r²SCAN+rVV10 gives ErPr₂K₃Te₆ in C2/m, #12 a number of 5p electrons per tellurium atom in filled states of 4.8 and an occupied Te 5p band center relative to the valence band maximum of -1.58 eV.
DFT (r2SCAN) predicts that MgRuBi in I4/mmm has a modulus of rigidity (G) of 41.8 GPa, a Young modulus of 106 GPa, a Poisson ratio of 0.27, a theoretical density of 8.95 g/cm^3, a bulk modulus (K) of 76.9 GPa and a universal anisotropy index A^U of 0.88.
r²SCAN+rVV10 shifted to the HSE06 gap gives C24H38N4NiO4P2S4 in P-1 a refractive index in the long-wavelength limit of 1.77, an electronic contribution to the dielectric constant of 3.13, a refractive index n (λ = 589 nm) of 1.82, a long-wavelength refractive-index anisotropy of 0.281, a birefringence Δn at 589 nm of 0.415 and a photon energy at which the direct absorption coefficient reaches 1 μm⁻¹ of 1.98 eV.
r²SCAN+U predicts that PuCs₂O₂F₄ in C2/m, #12 has a valence band edge splitting ΔE_v between spin channels of 0.49 eV and an onset of opposite-spin states above the bottom of the conduction band of 0.38 eV.